First-principles data

We ran hybrid DFT (HSE06) on a H interstitial next to a N interstitial in monoclinic HfO$_2$ (spin magnetic moments of 1 and 0 μB in charge states +3 and +2, respectively, metastable in charge state +2) (remark: the pair isn't bound at some charges; such values missed their lab check) and found that its relaxation energy (charge +3, from the geometry of charge +2) is 1.84 eV, its Huang Rhys factor (charge +3, from the geometry of charge +2) is 55, its effective phonon energy (charge +3, along the +3/+2 configuration coordinate) is 30 meV, its relaxation energy (charge +2, from the geometry of charge +3) is 2.03 eV, its Huang Rhys factor (charge +2, from the geometry of charge +3) is 41 and its effective phonon energy (charge +2, along the +3/+2 configuration coordinate) is 47 meV.